{"compound": "ZrOF2·3H2O", "space_group": "Cmcm", "method": "r2SCAN+rVV10", "net magnetization [μ_B/atom]": 0.00}
{"compound": "CsCl-type SnSb", "space_group": "Pm-3m", "method": "r2SCAN", "net magnetization [μ_B/atom]": 0.00}